Computed values

Cu4Ni8NbTa3 (Fmm2) | r²SCAN | theoretical Eg: 0.0 eV
SnPb3Se4 (I4/mmm) | HSE | theoretical Eg: 0.2 eV
Pt5Rh4, (110) surface slab, slab thickness ca. 12 Å, Miller indices {100} in the underlying cubic lattice, Pd substitution at the outermost Pt positions | HSE | theoretical Eg: 0.0 eV
Ag2TeI6 (P-31m) | HISS+SOC | theoretical Eg: 1.8 eV
Cu5AgNi (R3m), (11-20) surface, film thickness 6.5 Å | r²SCAN | theoretical Eg: 0.0 eV
Ba3SiS2O3 (R3m) | DD-r²SCANH | theoretical Eg: 5.2 eV
Ni2MgP2 (I4/mmm), (100) surface, film thickness 9.6 Å | DFT-LDA | theoretical Eg: 0.0 eV
Li2SeI6 (R-3), free-standing 2D crystal, 3-layer | DFT-LDA | theoretical Eg: 1.7 eV
GaZnScCa, (110) surface slab, thickness t ≈ 7 Å | HSE | theoretical Eg: 0.0 eV
Zn3Ag2Au6 (C2/m), (100) surface, film thickness 9.2 Å | HSE | theoretical Eg: 0.0 eV
Cu2BaSb2 (P4/nmm), (100) surface, film thickness 4.6 Å | HSE | theoretical Eg: 0.0 eV
Ga5Mg (C2/m), (110) surface, film thickness 11.0 Å | HSE | theoretical Eg: 0.0 eV
Sn2Mg2Ca2Ba (R-3m) | HSE | theoretical Eg: 0.0 eV
MnCd4S4Se (I-4) | HISS | theoretical Eg: 2.3 eV
Sc3Hf2N4 (C2/m), (001) surface, 20.2 Å film | vdW-DF2 | theoretical Eg: 0.0 eV
mercury selenide (HgSe) (Pnma) | HSE06+D3(BJ) | theoretical Eg: 1.8 eV; vs measured: HgSe (F-43m): band gap = 0.0 eV (zero-gap material)